Simulation summary

Q: What does harmonic transition-state theory on rev-vdW-DF2 give for the elementary step *Ni(CH3C(O)CHC(CH2)O)(acac) → *Ni(acac) + *CH3C(O)CHC(CH2)O over Ni(111) (acac: acetylacetonate) (remark: this method missed its lab check on barriers)?
A: The 200 °C forward rate constant, log10(k/s⁻¹) is 3.1, the 300 °C forward rate constant, log10(k/s⁻¹) is 5.0, the 400 °C forward rate constant, log10(k/s⁻¹) is 6.2 and the log10 of the reverse rate constant in s⁻¹ at 300 °C, per site at unit coverages is 8.6.